DFT results

Calculations on orthorhombic AlGaN2 (Ima2, orthorhombic) with PET-OMAD-S (machine-learned potential) yield a total energy with respect to the P-4m2-ordered phase of 1.807 meV/atom.
With DFT (PBEsol), we obtain for Co3Ni4Ge4 (P3m1) (-0.5% biaxial strain in the (11-20) plane) a strain along the (11-20) plane normal of 0.478 %.
Calculations on SnGeSiN4 (Pm) (-0.5% uniaxial strain along [100]) with HSE06@PBE yield a calculated band-gap energy of 3.01 eV.
Calculations on Pd3Ni4 (R-3m) (no spin) with DFT (LDA) (remark: doubtful) yield an average DOS within approximately ±0.4 eV of the Fermi level of 1.973 states/eV per atom.